DFT results

Formula; Space group; Case; Theory; Remark; Computed band gap [eV]
BaPbNCl; Pmm2; -; HSE06 hybrid DFT; -; 0.00
Cs2RhBr5; P4/mmm; at the lattice parameters of Cs2RhCl5; HSE06 hybrid DFT; doubtful; 0.83
V11Co; Immm; -2.4% [001] uniaxial strain; r2SCAN meta-GGA; -; 0.00
B19 MoPt; -; -0.5% [100] uniaxial strain; MS0; -; 0.00
Sb4SSe3Te2; R3m; -; TASK; -; 0.66
Au7Ni2; P-31m; -1.5% [1-100] uniaxial strain, lateral dimensions fixed; HSEsol+SOC; -; 0.00
HfZr2CoNi2Al3; Amm2; +1% biaxial strain parallel to (001); PBEsol+DMFT; -; 0.00
ZrTiSe3Te; Cm; -3% biaxial strain in the (100) plane, other dimensions held; r2SCAN+rVV10; -; 0.00
Ba2SbAsO6; Cm; -; rSCAN; -; 0.96
K2UO4; I4/mmm; -; HSE06 hybrid DFT; -; 3.93
In2ZrSe3; P2_1/m; +1.2% biaxial strain parallel to (010); DFT-LDA; -; 0.00
LaFe4Al8; I4/mmm; -2.25% biaxial strain parallel to (001), zero out-of-plane strain; DFT (PBEsol); -; 0.00
WMo2TaO8; P2/m; -; HSE06 hybrid DFT; -; 0.00
Zr4CoNi; I422; -; r2SCAN meta-GGA; -; 0.00
C4H4Cl2; P-1; at 4.5 GPa; rSCAN; -; 2.33
La4Zn2In; R-3m; -; HSE06 hybrid DFT; -; 0.00